First-principles data

With HSE06 on r2SCAN geometries, we obtain for a Zn atom (bonded to 5 O; to 4 O without the defect; 3.91 Å from the defect) at an O vacancy (charge +2; the missing O was bonded to 2 Ga and 2 Zn; nearest metals Ga at 2.1 Å, Zn at 2.2 Å, Zn at 2.5 Å, Ga at 2.6 Å and Ga at 3.4 Å) in amorphous In-Ga-Zn oxide (In:Ga:Zn = 1:2:1) (remark: such values missed their lab check; a learned potential made the glass) a quadrupole coupling C_Q of ⁶⁷Zn of -24.7 MHz.
Calculations on a Zn atom (bonded to 4 O and 1 H; to 4 O without the defect; 1.99 Å from the defect) at interstitial H (charge -1; as H on metal; nearest metals Zn at 1.6 Å, Zn at 2.0 Å, Zn at 3.2 Å, Ga at 3.2 Å and Zn at 3.5 Å) in amorphous gallium zinc oxide with an atomic Ga:Zn ratio of 1:1 with HSE06 on r2SCAN geometries (remark: such values missed their lab check; a learned potential made the glass; usually not the lowest form at this charge) yield a quadrupole coupling C_Q of ⁶⁷Zn of 25.7 MHz.
With LAK on r2SCAN geometries, we obtain for a Zn atom (bonded to 4 O at 1.94 to 2.04 Å) in amorphous In-Ga-Zn-O (In:Ga:Zn = 2:1:3) (quenched, defect-free, sample ID 5) (remark: such values missed their lab check; a learned potential made the glass) a quadrupole coupling C_Q of ⁶⁷Zn of 20.1 MHz.
Calculations on a Zn atom (bonded to 4 O; 3.70 Å from the defect) at an O vacancy holding one H (charge -1; as H on metal; the missing O was bonded to 1 In, 1 Ga and 2 Zn; nearest metals Zn at 1.6 Å, Ga at 1.7 Å, Zn at 2.0 Å, In at 2.6 Å and Zn at 3.2 Å) in amorphous In-Ga-Zn-O (In:Ga:Zn = 4:2:3) with r2SCAN (remark: such values missed their lab check; a learned potential made the glass; it may ionize in a larger cell; metals trap two of the electrons, and in HSE06 such forms are almost never as stable as charge +1) yield a quadrupole coupling C_Q of ⁶⁷Zn of 23.7 MHz and a field-gradient asymmetry η of 0.76.
With LAK on r2SCAN geometries, we obtain for a Zn atom (neighbours O at 1.97, 2.00 and 2.03 Å; H at 1.64 Å; nearest metal Zn at 2.97 Å; 1.64 Å from the defect) at interstitial H (charge -1; as H on metal; nearest metals Zn at 1.6 Å, Zn at 1.8 Å, Zn at 2.9 Å, In at 2.9 Å and In at 3.1 Å) in amorphous indium zinc oxide with an atomic In:Zn ratio of 2:1 (remark: such values missed their lab check; a learned potential made the glass; usually not the lowest form at this charge) a quadrupole coupling C_Q of ⁶⁷Zn of -15.0 MHz and a field-gradient asymmetry η of 0.38.
Calculations on a Zn atom (bonded to 5 O; 2.81 Å from the defect) at an O vacancy with one H 2.7 Å away (charge -1; as H on metal; the missing O was bonded to 1 In and 3 Zn; the metals nearest to the vacant site are Zn at 1.6 Å, Zn at 1.8 Å, In at 2.0 Å, Zn at 2.2 Å and Zn at 3.1 Å) in amorphous In-Ga-Zn-O (In:Ga:Zn = 5:1:6) with r2SCAN (remark: such values missed their lab check; a learned potential made the glass; it may ionize in a larger cell; metals trap two of the electrons, and in HSE06 such forms are almost never as stable as charge +1) yield a quadrupole coupling C_Q of ⁶⁷Zn of 28.2 MHz and a field-gradient asymmetry η of 0.33.
With LAK on r2SCAN geometries, we obtain for a Zn atom (bonded to 4 O; 3.23 Å from the defect) at an O vacancy with one H 2.3 Å away (charge -1; as H on metal; the missing O was bonded to 2 Ga and 1 Zn; the metals nearest to the vacant site are Ga at 1.6 Å, Ga at 1.8 Å, Zn at 2.5 Å, Zn at 2.9 Å and Zn at 3.3 Å) in amorphous gallium zinc oxide with an atomic Ga:Zn ratio of 1:5 (remark: such values missed their lab check; a learned potential made the glass; metals trap two of the electrons, and in HSE06 such forms are almost never as stable as charge +1) a quadrupole coupling C_Q of ⁶⁷Zn of 22.7 MHz.
Calculations on a Zn atom (bonded to 4 O; 3.29 Å from the defect) at an O vacancy with one H 2.7 Å away (charge -1; as H on metal; the missing O was bonded to 1 Ga and 2 Zn; the metals nearest to the vacant site are Ga at 1.4 Å, Zn at 1.8 Å, Ga at 2.9 Å, Zn at 3.4 Å and Ga at 3.7 Å) in low-density a-InGaZnO4 model with ρ = 5.53 g·cm⁻³ with HSE06 on r2SCAN geometries (remark: such values missed their lab check; a learned potential made the glass; metals trap two of the electrons, and in HSE06 such forms are almost never as stable as charge +1) yield a quadrupole coupling C_Q of ⁶⁷Zn of 29.4 MHz.